1. gaseous ZrCl3(acac), name: (acetylacetonato)trichlorozirconium: ωB97X-D3(BJ) smallest Cl–Zr–O bond angle 88 degrees, widest Cl–Zr–O angle 165 degrees, O-Zr-O bond angle 77 degrees